First-principles data

Calculations on the (101) surface of Rh4Pt (space group I4/m) (9.7 Å film) with PBEsol yield a surface energy of 2.78 J m⁻².
Calculations on a neutral Al antisite on the Nb site in Al<sub>2</sub>AuNb (space group P4/mmm) (32-atom supercell, referenced to the pure elements) with r2SCAN yield a formation energy of 2.11 eV.
With r2SCAN, we obtain for a neutral native Mn interstitial in H<sub>5</sub>K<sub>3</sub>Mn (space group I4/mcm) (36-atom supercell, referenced to the pure elements) (remark: not the ground state) a formation energy of 2.34 eV.
Calculations on Cd<sub>4</sub>SSe<sub>6</sub>Te<sub>3</sub>Zn<sub>6</sub> (space group Pm) with PET-OMat-S (machine-learned potential) yield an atomic volume of 27.4 Å3/atom.
With PBEsol, we obtain for a neutral vacancy on the Mo sublattice (site 1 of 4) in Mo<sub>3</sub>TaW<sub>5</sub> (space group P-1) (36-atom host supercell) a N(E) within ~0.4 eV of E<sub>F</sub> of 0.525 states/eV per atom.
Calculations on Ag<sub>2</sub>GeS<sub>3</sub>(001) surface (space group P2<sub>1</sub>/c) (11.7 Å slab) with LDA yield an electron affinity (EA) of 4.02 eV.
Calculations on V substituting for Mo (next to 8 W) in TaW3Mo4 (space group Pmmm) (1 in 16) with r2SCAN yield a lattice constant a of 3.164 angstrom, a lattice constant b of 4.481 angstrom, a cell length c of 8.967 angstrom, an average distance from the impurity site to the 8 nearest atoms of 2.725 angstrom and a change in average atomic volume of -0.485 %.
With HSE06, we obtain for Ba substituting for Sr (site 2 of 2) in Cu<sub>2</sub>O<sub>8</sub>Sr<sub>5</sub> (space group I4/mmm) (on 1 of 15 sublattice sites) a substitutional energy of 0.62 eV.
With r2SCAN, we obtain for Rb substituting for Ba (site 1 of 2) in Ba<sub>2</sub>CuPt (space group R3m) (on 1 of 14 sublattice sites) a lattice constant a of 4.490 angstrom, a cell length c of 25.51 angstrom, an average distance from the impurity site to the 6 nearest atoms of 3.515 angstrom and a change in average atomic volume of 0.478 %.
With rev-vdW-DF2, we obtain for Au<sub>3</sub>Mn (space group P6<sub>3</sub>/mmc) (remark: not the ground state) a N(E) within ~0.2 eV of E<sub>F</sub> of 0.503 states/eV per atom, a spin polarisation in the vicinity of the Fermi level of -36.22 % and a maximum local spin moment of 3.959 μB.
Calculations on Cs2SnCl3Br (space group I4mm) with MACE-MPA-0 (machine-learned potential) yield an atomic volume of 40.9 Å3/atom.
With r2SCAN-L, we obtain for Ag<sub>7</sub>Al (space group P4/mmm) (remark: doubtful) a N(E) within ~0.4 eV of E<sub>F</sub> of 0.299 states/eV per atom.
Calculations on Pt substituting for Mn (11-fold site) in GeMn<sub>2</sub> (space group P6<sub>3</sub>/mmc) (on 1 of 24 sublattice sites) with r2SCAN+rVV10 (remark: doubtful: it includes the strain energy of another functional's geometry) yield a substitutional energy of -0.35 eV.
With MACE-MPA-0 (machine-learned potential), we obtain for Fe<sub>8</sub>GeSi<sub>3</sub>Zr<sub>2</sub> (space group Amm2) an E<sub>form</sub> of -0.45 eV per atom.
Calculations on CHf<sub>2</sub>Rh<sub>6</sub>(111) surface (space group Fm-3m) (13.7 Å slab) with HSE06 yield a calculated band gap E<sub>g</sub> of 0.00 eV.
With HISS, we obtain for a neutral Ca vacancy in CaMnNiP2 (space group I-4m2) (25-atom cell) a N(E) within ~0.4 eV of E<sub>F</sub> of 0.222 states/eV per atom.
With PBEsol, we obtain for Ni substituting for Zn (site 2 of 2) in CdO<sub>4</sub>Zn<sub>3</sub> (space group Pmm2) (on 1 of 12 sublattice sites) (remark: doubtful: the moment doesn't fit the electron count, so bands are partly filled on this k-mesh) a net spin magnetic moment per cell of 2.319 μB and a maximum local spin moment of 1.546 μB.
Calculations on AlCaPt<sub>2</sub>Si(100) surface (space group P4/nmm) (12.4 Å slab) with N12 (remark: doubtful: it includes the strain energy of another functional's geometry) yield a surface energy of 1.26 J m⁻².
With PBEsol, we obtain for In<sub>6</sub>MgNiSr<sub>2</sub>(10-10) surface (space group P-3m1) (17.9 Å slab) an electron work function of 3.52 eV.
With PBEsol, we obtain for Cu<sub>4</sub>FeS<sub>4</sub> (space group I-42m) an atomic volume of 16.2 Å3/atom.
Calculations on Sc2Nb3C4 (space group C2/m) with r2SCAN+SOC (remark: doubtful: it includes the strain energy of another functional's geometry) yield an E<sub>form</sub> of -0.81 eV per atom.
With PET-OMAD-S+D3(BJ) (machine-learned potential), we obtain for a 2D form of Re<sub>2</sub>STe<sub>3</sub> (space group P-1) (1-layer slab) a cleavage energy of 0.88 J m⁻².
With r2SCAN, we obtain for a neutral C antisite on the Si site in AuC<sub>2</sub>SiV<sub>4</sub> (space group P-6m2) (32-atom supercell, referenced to the pure elements) a formation energy of 2.60 eV.
Calculations on AlCoTi(100) surface (space group I4mm) (7.0 Å slab) with BEEF-vdW yield an electron work function of 4.04 eV.